Computed values

Task: estimate the hybrid DFT (HSE06) result for TiV3O8 (space group Pm).
Answer: calculated E_gap (HOMO-LUMO) 2.255 eV and largest local magnetic moment (spin contribution) 1.045 Bohr magnetons

Q: What does r2SCANh+SOC give for La2CdZnAs2O2 (space group P-4m2)?
A: The calculated max. energy gap near EF is 1.664 eV and the calculated E_gap (HOMO-LUMO) is 1.664 eV.

Q: What does PBEsol+DMFT give for TiP2S6 (space group R3)?
A: The maximum dynamically screened moment of a d shell in the paramagnetic state is 0.000 Bohr magnetons and the largest instantaneous d-shell magnetic moment is 1.437 Bohr magnetons.

Q: What does DFT (r2SCAN) give for a (010) slab of strontium tungsten oxide SrW2O6 (space group C2/m) (4.4 Å film)?
A: The ionisation energy is 6.6 eV.